PBEsol gives MgZnSe2 (Cm) a lowest ω_opt(Γ) (< 0 if imaginary) of 48.86 1/cm.

PBEsol predicts that KLiSe (P4/nmm) (-0.8% uniaxial strain along [100]) has a lowest ω_opt(Γ) (< 0 if imaginary) of 90.84 1/cm, a one-third of the trace of the high-frequency dielectric tensor of 4.127 and a direction-averaged n(0) of 2.031.

SevenNet-l3i5+D3(BJ) (machine-learned potential) gives HfSSe (P3m1) (+2.25% shear strain between [1-100] and [0001]) a lowest ω_opt(Γ) (< 0 if imaginary) of 113.8 1/cm.

PET-OMAD-S+D3(BJ) (machine-learned potential) predicts that ZrSSe (P3m1) (-2.4% uniaxial strain along [11-20]) has a lowest ω_opt(Γ) (< 0 if imaginary) of 125.7 1/cm.